Q: What does DFT (r2SCAN) give for interstitial Li in monoclinic ZrO2 (space group P21/c) (remark: this charge state isn't settled)?
A: The distance from the Li atom to its nearest neighbour, O (charge 0) is 1.81 Å and the distance from the Li atom to its nearest neighbour, O (charge -1) is 1.83 Å.